[DFT (PBEsol)] ScSnO2 [R-3m], (11-20) surface, 8.0 Å film: computed band gap = 0.00 eV
[HSE06 hybrid DFT] CaAu2In2 [I4/mmm], (100) slab, film 8.6 angstroms in thickness: computed band gap = 0.00 eV
[HISS+SOC] BaZnO2 [Pnma], (100) slab, film 11.9 angstroms in thickness: computed band gap = 2.75 eV
[HISS] RuRh3 [P6_3/mmc], (0001) slab, film 4.3 angstroms in thickness: computed band gap = 0.00 eV